Computed values

* Ca3Ag (P-6m2): r²SCAN+D3(BJ) mean atomic volume 35.3 Å³/atom
* monoclinic La2GeCN4F2 (C2/m): HSE06 CBM effective mass 0.76 m₀
* MgCdZn2Se2S2 (C2), -2.25% biaxial strain in the (001) plane, other dimensions held: r2SCAN strain energy E_s 10.75 meV per atom, average in-plane normal stress (+ tensile, − compressive) -3.437 GPa
* monoclinic Sc5Y3Sr4O16 (Pm): SevenNet-l3i5 (machine-learned potential) mean atomic volume 13.6 Å³/atom
* tetragonal aluminum arsenide (AlAs) (P4_2/mnm): HSE06 calculated energy gap 2.07 eV [observed: AlAs (phase not stated): band gap = 2.2 eV (at 0 or 4 K)]
* rhombohedral Sn7Si (R3m): HSE06 DOS within ~0.2 eV of E_F 0.031 states/eV per atom
* monoclinic SnTi2ZrS8 (P2/m), ε_biax = +1.5% in the (001) plane: r²SCAN+D3(BJ) wavenumber of the lowest-lying optical phonon at the Brillouin zone centre (negative if imaginary) -93.06 cm^-1
* monoclinic SnAu4Pd (C2/m), under biaxial strain of +2.25% in the (010) plane, other dimensions fixed: PBEsol DOS within ~0.2 eV of E_F 0.364 states/eV per atom, strain energy E_s 16.29 meV per atom, average in-plane normal stress (+ tensile, − compressive) 6.205 GPa
* trigonal Al6PSb5 (P3m1): PET-MAD-S 1.6 (machine-learned potential) bulk modulus K 55 GPa
* tetragonal Cd4SSe2Te (P-4m2): PBEsol elastic constant C13 45.19 GPa, elastic constant C33 60.72 GPa, elastic constant C44 20.86 GPa, ν_VRH 0.366, longitudinal acoustic velocity (polycrystalline average) 3.589 km s⁻¹, transverse elastic wave velocity in the polycrystal 1.650 km s⁻¹
* trigonal In2AuNi (P-3m1): PET-OMat-S (machine-learned potential) elastic constant C44 31.84 GPa, ν_VRH 0.354, longitudinal acoustic velocity (polycrystalline average) 3.335 km s⁻¹, transverse elastic wave velocity in the polycrystal 1.587 km s⁻¹, elastic-constant Debye temperature T_D 194.4 K
* PdSO4 (C2/c): HSE06 calculated smallest direct gap 3.231 eV